thermal ALD of TiSi2 on Si/Ti-terminated C54-TiSi2(131) (axes a < b < c) from Ti(N(CH3)2)2Cl2, then SiH2I2, doses: 10 Pa for 2 s then 100 Pa for 10 s, with 5 s purges; a mean-field microkinetic model on optB88-vdW//rev-vdW-DF2 (worse than guessing on published processes) (remark: this model missed its lab check; growth from the precursor alone may be false; the model has no sink for the precursor's carbon, so any that stays limits growth; some by-products' volatility is assumed; saturation is unsure, as dense layers rebuild the surface; no growth of TiSi2, with solid C favoured; that may be false, as this functional puts deposition too far uphill); net growth per cycle of silicon at a deposition temperature of 200 °C 0.00 atoms/nm²; net growth per cycle of titanium at a deposition temperature of 200 °C 0.00 atoms/nm²; net growth per cycle of silicon at a deposition temperature of 300 °C 0.031 atoms/nm²; net growth per cycle of titanium at a deposition temperature of 300 °C 0.016 atoms/nm²